{"compound": "orthorhombic yttrium platinum silicide Y2PtSi3", "space_group": "Fmmm, orthorhombic", "system": "neutral vacant Y site (next to 4 Pt and 8 Si), 24 atoms per supercell, pure elements as reference", "method": "MACE-MPA-0 (machine-learned potential)", "ΔE_f [eV]": 4.17}
{"compound": "hexagonal Ta5CN4", "space_group": "P-6m2, hexagonal", "system": "neutral vacant C site, 40 atoms per supercell, pure elements as reference", "method": "PBEsol", "ΔE_f [eV]": 2.22}
{"compound": "monoclinic WMo3Se5Te3", "space_group": "Pm, monoclinic", "system": "neutral Se-on-Te antisite defect (site 3 of 3), 24 atoms per supercell, pure elements as reference", "method": "HSE06", "remark": "doubtful: it includes the strain energy of another functional's geometry", "ΔE_f [eV]": -0.69}
{"compound": "Mg7Sc", "space_group": "Fm-3m", "system": "neutral Sc vacancy, 64-atom cell, Sc-rich", "method": "r2SCAN", "remark": "doubtful", "ΔE_f [eV]": 1.09}